Calculations on N replacing O in Ca$_{6}$Mg$_{2}$O (No. 225) (substitution level 1/4) with PBEsol yield a density of states within about 0.4 eV of the Fermi level of 0.840 states/eV per atom. With r²SCAN, we obtain for a neutral Si-on-Pt antisite defect in PtNi$_{2}$Si$_{3}$ (No. 160) (24 atoms per supercell) a density of states within about 0.4 eV of the Fermi level of 0.347 states/eV per atom. Calculations on InAlGa3P3As2 (Cm) with PET-MAD-S 1.6 (machine-learned potential) yield a volume of 22.3 Å³/atom. With HISS+SOC, we obtain for the (11$\bar{2}$0) face of BaNiF$_{6}$ (barium hexafluoronickelate(IV)) (No. 166) (film thickness 3.7 Å) an ionization energy of 11.22 eV. Calculations on Si replacing Bi in CaAuBi (No. 36) (substitution level 1/8) with r²SCAN yield a density of states within about 0.4 eV of the Fermi level of 0.153 states/eV per atom. With PBEsol, we obtain for W substituting for Ti in Ti3Ir2Sn3 (P-62m) (1 in 9) (remark: doubtful: the average over energy may be far from the value at the Fermi level itself, and can even change the other way) a density of states within about 0.4 eV of the Fermi level of 0.694 states/eV per atom. Calculations on W replacing Ta (next to 12 Co and 4 Ta) in TiTa$_{3}$Co$_{8}$ (No. 115) (substitution level 1/6) with PBEsol+DMFT yield a largest lasting moment of a d shell in the paramagnet of 0.314 μB and a largest instantaneous moment of a d shell of 1.616 μB. Calculations on the (110) surface of VCr2Mn3 (P4/mmm) (9.9 Å film) with r²SCAN yield a surface energy of 3.22 J/m2. Calculations on the (001) K$_{2}$TiBr$_{4}$I$_{2}$ surface (No. 12) (film thickness 12.5 Å) with HSE06 yield a theoretical band gap of 2.44 eV. Calculations on Cr replacing Ge in CuAl2-type iron digermanide (substitution level 1/16) with PBEsol (remark: doubtful) yield a net spin moment of the cell of 11.11 μB. With HSEsol, we obtain for CuPd6AuSn4 (P-3m1) a theoretical band gap of 0.00 eV. With optB88-vdW, we obtain for Bi replacing S in orthorhombic AgCNS (substitution level 1/8) (remark: doubtful: it includes the strain energy of another functional's geometry) a substitution energy of 2.28 eV. Calculations on a two-dimensional crystal of As$_{2}$O$_{3}$ (arsenic trioxide) (No. 5) (4-layer) with r²SCAN+rVV10 yield a theoretical band gap of 3.92 eV. As measured, bulk As2O3 (phase not stated) has a band gap of 4.0 eV. With HISS, we obtain for As replacing Bi in Bi$_{2}$Fe$_{4}$O$_{9}$ (No. 55) (substitution level 1/4) (remark: not the ground state) a theoretical widest gap near the Fermi level of 3.701 eV, a theoretical gap between filled and empty levels of 3.701 eV, a net spin moment of the cell of 40 μB and a largest spin moment on one atom of 4.233 μB. Measurements on undoped Bi2Fe4O9 (mullite-type, Pbam) find an optical gap of 2.13 eV (powder, direct transition, calcined above 873 K, diffuse reflectance). Calculations on a film, in (10$\bar{1}$0) orientation, of Nb$_{6}$CN$_{2}$ (with a thickness of about 9 Å, orientation given in the ordered crystal's own axes) with PBEsol yield a theoretical band gap of 0.00 eV. Calculations on the (100) Ag$_{2}$SiSe$_{3}$ surface (No. 36) (film thickness 18.0 Å) with HSE06 yield an ionization energy of 5.92 eV.